Compound & Case & Theory & Remark & Result \\
\hline
a free-standing (001) film of 6 cation layers cut from monoclinic (P21/c) ZrO2 & at +1.5% biaxial strain, bare & r²SCAN+rVV10 & not checked against measurements & average Bader charge on the cations of cation plane 1, counting inwards from the surface (mean of the two sides) 2.60 e; average Bader charge on the cations of cation plane 2, counting inwards from the surface (mean of the two sides) 2.67 e; average Bader charge on the cations of cation plane 3, counting inwards from the surface (mean of the two sides) 2.67 e \\
Pca2_1 Hf$_{0.5}$Zr$_{0.5}$O$_{2}$ (011) slab in vacuum (12 cation layers) & clean slab, c as the polar axis, Hf layers alternating with Zr layers, sides named by the initial, as-cut polarization & r²SCAN+rVV10 & not checked against measurements; the film left that phase as it relaxed, and what it became depends on the search & average net cation charge from Bader analysis in cation layer 1, counted from the face with positive bound charge 2.61 e; average net cation charge from Bader analysis in cation layer 2, counted from the face with positive bound charge 2.64 e; average net cation charge from Bader analysis in cation layer 3, counted from the face with positive bound charge 2.65 e; average net cation charge from Bader analysis in cation layer 4, counted from the face with positive bound charge 2.66 e; average net cation charge from Bader analysis in cation layer 5, counted from the face with positive bound charge 2.66 e; average net cation charge from Bader analysis in cation layer 6, counted from the face with positive bound charge 2.66 e \\